DFT results

CdAs2S4 (R-3m) | r²SCAN+D3(BJ) | hole mass (harmonic mean over directions): 0.650 m_e
Ta3V3N10 (Amm2), +1% biaxial strain in the (001) plane | LAK | hole mass (harmonic mean over directions): 0.548 m_e | energy relative to the unstrained cell: 2.119 meV/atom | mean in-plane stress, positive in tension: 3.433 GPa
α-AlH3, 5 GPa | WC | hole mass (harmonic mean over directions): 0.905 m_e
Ge2Te5 (C2/m) | HLE17 | hole mass (harmonic mean over directions): 0.080 m_e
Ag2PdHg2Cl8 (C2/m) | r²SCAN | hole mass (harmonic mean over directions): 1.063 m_e
chalcopyrite LiInSe2 (I-42d) | r²SCAN | hole mass (harmonic mean over directions): 0.531 m_e
C2H6Hg2O6S2 (C2/c), 6 GPa | r²SCAN+D4 | hole mass (harmonic mean over directions): 1.749 m_e
TaVO5 (Pmc2_1), biaxially strained by +1.5% in the (001) plane | PBEsol (remark: doubtful) | hole mass (harmonic mean over directions): 5.983 m_e